gaseous HfEt⁺, singlet, rearranged, cation of: ethylhafnium | B2GP-PLYP-D3(BJ)//ωB97X-D3(BJ) | Eel(S = 1) − Eel(S = 0): 0.21 eV
bilayer of MoSSe (Se-Mo-S from the bottom) on MoSe2 sliding from AbA BcB to AbA CaC stacking, stacking order: bottom → top, anions: uppercase, in-plane lattices: strained to match | DFT-LDA (remark: not checked against measurements; the LDA lacks long-range dispersion) | interlayer binding energy for AbA CaC stacking: 12.76 meV/Å²
otherwise H-covered Ge(001) with a (2×1) reconstruction, reaction SiCl4(g) → SiCl3* + Cl* (dissociative adsorption) at the two atoms of one dimer (bare Ge and bare Ge), 2.56 nm² surface cell | r²SCAN+rVV10 (remark: not checked against measurements) | adsorption energy before reaction (negative if bound): -0.43 eV | product energy referenced to the separated reactants: -1.79 eV
Si-terminated NiSi2(111) with an adlayer of OH, surface cell area 1.15 nm² | r²SCAN+rVV10//rev-vdW-DF2 (remark: not checked against measurements) | E_f per adsorbate at 0.9 nm⁻² (average, referenced to H2O(g) and H2(g)): -1.29 eV | E_f per adsorbate at 3.5 nm⁻² (average, referenced to H2O(g) and H2(g)): -1.26 eV | E_f per adsorbate at 5.2 nm⁻² (average, referenced to H2O(g) and H2(g)): -1.20 eV | E_f per adsorbate at 7.8 nm⁻² (average, referenced to H2O(g) and H2(g)): -1.15 eV
HF on θ = 0.5 ML O (threefold hollows, 2×1) on W(110), undissociated, 0.88 molecules/nm² | r²SCAN+rVV10 | shortest adsorbate–surface F–W distance: 2.41 angstrom | shortest H···O hydrogen-bond distance (adsorbate F-H donor): 1.57 angstrom | largest F-H bond length change, adsorbed minus free molecule: 0.052 angstrom
the gas-phase reaction CH2CHCHO → CH2CH + HCO | optB88-vdW//PBE0-D3(BJ) (remark: not checked against measurements) | molar reaction enthalpy at 298 K: 390.1 kJ mol⁻¹
ZnF2(110) slab, reaction Zn* + 2 F* + SiI4(g) → Zn vacancy + ZnFI(g) + SiFI3(g) at a top Zn atom (originally bonded to 5 F), 1.65 nm² surface cell | r²SCAN+rVV10 (remark: this method missed its lab check on which materials etch) | overall reaction energy, normalised to the number of atoms removed: 2.52 eV
Si, Pt_Si–B_Si, C3v-symmetric defect, net charge +1 | RPBE at r²SCAN's lattice | average distance between the defect B and its 3 neighbouring Si atoms in a supercell of 64 lattice sites sampled at a single k-point: 2.080 angstrom
I_P substitutional impurity in free-standing 2D black phosphorus (phosphorene) | rev-vdW-DF2 (remark: depends on the cell's size; not checked against measurements) | formation energy when neutral (from solid I and black P): 1.18 eV | formation energy when neutral (with P from the monolayer itself and the rest from the elements): 1.29 eV
gas-phase reaction TiCl3(O2CH) → TiHCl3 + CO2 | transition-state theory on ωB97M(2)//PBE0-D3(BJ) (remark: not checked against measurements) | decadic logarithm of k∞ in s⁻¹ at a temperature of 200 °C: -4.0 | decadic logarithm of k∞ in s⁻¹ at a temperature of 300 °C: -0.9 | decadic logarithm of k∞ in s⁻¹ at a temperature of 400 °C: 1.2
low quartz (SiO2), N_O–Al_Si, charge +1, spin 1/2, about C1 symmetry, nucleus: Al with 3 O at 1.66 to 1.95 Å and 1 N at 1.92 Å, part of the defect, 1.92 Å from the atom with the most spin | PBEsol on HSE06 geometries | ²⁷Al quadrupolar coupling constant: -17.3 MHz | N↑ − N↓ in the atom's Voronoi cell: 0.000 electrons
asymmetric 53° grain boundary (-3 -15 1)/(-1 -15 3) in C49 ZrSi2 | r2SCAN meta-GGA (remark: not checked against measurements; a lower structure may exist) | γGB: 1.28 J m⁻²
hydroxylated anatase TiO2(001), with 4.7 terminal OH per nm², after replacing 3.1 OH per nm² by Br, 1.28 nm² cell | r²SCAN+rVV10 | avg. Bader partial charge prior to modification, surface Ti binding 1 added Br: 2.32 e | average Bader charge on surface Ti atoms with 1 added Br, after surface modification: 2.26 e | mean d(Ti–O) of intact back bonds, pre-modification, surface Ti receiving 1 added Br: 1.920 angstrom | mean Ti–O back-bond length after modification, intact back bonds of surface Ti bonded to 1 added Br: 1.918 angstrom
amorphous InGaZnO4 (cooled at 270 K/ps), In atom (neighbours O at 2.04, 2.08, 2.15, 2.19 and 2.28 Å; nearest metal Ga at 2.93 Å; 3.85 Å from the defect) at interstitial H (charge 0; as H on metal; nearest metals Zn at 1.8 Å, Ga at 2.3 Å, Zn at 2.4 Å, Ga at 2.5 Å and Ga at 3.3 Å) | r2SCAN meta-GGA (remark: a learned potential made the glass; the structure isn't a minimum in HSE06; this method's Ga and In couplings were 30 to 70% too small in two measured radicals; the isotropic part lacks core polarization; this form is never the stable one in HSE06) | ¹¹⁵In isotropic hyperfine coupling constant: 29.3 MHz | ¹¹⁵In hyperfine coupling tensor principal component (smallest in magnitude): 28.2 MHz | A_mid(¹¹⁵In) (hyperfine principal value of intermediate magnitude): 28.7 MHz | largest-magnitude eigenvalue of the In-115 hyperfine matrix: 31.2 MHz
Mn at the Σ7 (21-30)[0001] symmetric tilt grain boundary in hcp Ru, substituting for Ru, 1.64 solute atoms per nm² | r²SCAN + Landauer transport (remark: this method missed its lab check on pure metals' clean boundaries; what a magnetic solute adds depends strongly on the functional; may not be converged) | spin-up resistance-area product: 1.41 fΩ m² | spin-down RA product: 1.38 fΩ m²
ferroelectric orthorhombic HfO2, Al_Hf center, charge +1, spin 1, about C1 symmetry, nucleus: O with 1 Al at 2.02 Å and 2 Hf at 2.16 to 2.31 Å, with the most spin, mean of 2 alike | r²SCAN on HSE06 geometries (remark: a lower, rearranged state exists; the electron may be partly the host's own; in a test radical the isotropic part was over 25% off the all-electron value) | Fermi contact hyperfine coupling a_iso of ¹⁷O: -45.7 MHz | anisotropic part b of the ¹⁷O hyperfine interaction (A∥ = a_iso + 2b): -55.3 MHz
monoclinic ZrO2 (space group P21/c), Cr on Zr's site, net spin 2 μB at charge 0 and 3 μB at charge -1 | HSE06 + one-dimensional multiphonon theory (remark: the host also self-traps holes; near or past the s-wave limit, so it only shows fast capture; depends on where the coupling is taken; such values missed their lab check badly, and real capture can be far faster) | direct multiphonon hole capture cross-section at 300 K, charge state -1: 1.1e-14 cm² | direct multiphonon hole capture cross-section at 150 K, charge state -1: 1.7e-14 cm² | direct multiphonon hole capture cross-section at 450 K, charge state -1: 9.5e-15 cm² | direct multiphonon rate coefficient for hole capture at T = 300 K into the defect with initial charge q = -1: 7.1e-08 cm³/s | thermal activation energy of σp near 300 K, hole capture by the defect in charge state -1: -0.01 eV
ordered In0.125Al0.875N (space group Cm), Fe_Al center, ordered alloy, Wyckoff position 2a, coordinated by 4 N at an average distance of 1.91 Å | DD-RSH-CAM (remark: this method missed its lab check on levels) | zero-phonon line (ZPL) for hole capture at q = -1: 3.74 eV | dFC (hole capture, initial charge state -1): 0.79 eV | average vibrational quantum for hole capture by a center of charge -1: 81 meV | S (Huang–Rhys, lower bound) for h⁺ capture at q = -1: 9.8 | classical barrier for nonradiative hole capture in charge state -1: 2.76 eV | emission peak energy for radiative hole capture in charge state -1: 2.95 eV
gas-phase dissociative ionization e⁻ + MoCp2Me → MoCpMe + Cp⁺ + 2 e⁻ | r²SCAN-D4//ωB97X-D3(BJ) (remark: not checked against measurements) | thermochemical threshold Eth(0 K): 12.18 eV
gas-phase ion-pair formation e⁻ + SeMe → Se⁻ + CH3⁺ + e⁻ | PBE0-D3(BJ)//ωB97X-D3(BJ) (remark: not checked against measurements) | thermochemical threshold Eth(0 K): 10.73 eV
polar orthorhombic (Pca21) ZrO2 with La on 6.25% of the cation sites and compensating vacancies on 1.56% of the O sites, with the dopants filling adjacent cation planes in turn, normal to the polar phase's c axis, stress-free, Zr30La2O63 cell, uniform polarization reversal with the polar and spacer layers swapping roles | r²SCAN+rVV10 | V‡ per cation site: 34.62 Å³ | calculated VBM–CBM gap (at the transition state): 3.96 eV
(000-1) surface of 4H-SiC with H adsorbed on the remaining sites, reaction H(g) + NH2* → NH* + H2(g) (abstraction by a radical) at a surface C atom, an adjacent carbon terminated by hydrogen, lateral cell area 0.98 nm² | RPBE//r²SCAN+rVV10 (remark: not checked against measurements) | reactant adsorption energy (negative if bound): 0.01 eV | net energy change from isolated reactants to isolated products: -0.71 eV | energy change on going from infinitely separated reactants to surface-bound products, before any desorb: -0.72 eV | energy cost of releasing the product molecule from the surface into the gas phase: 0.00 eV
reaction MoF6(g) + 3 H2O(g) → Mo(s) + 3/2 O2(g) + 6 HF(g) | ωB97M(2) with measured sublimation enthalpies (remark: the same calculation in ωB97M-V missed its lab check) | ΔH_298K for the reaction: 7.16 eV
bare Cu(111), tetrakis(dimethylamido)titanium adsorbed, 0.88 nm² cell | RPBE//r²SCAN+rVV10 (remark: not checked against measurements; crowded by its periodic images) | energy of molecular adsorption, with negative values meaning bound: 1.78 eV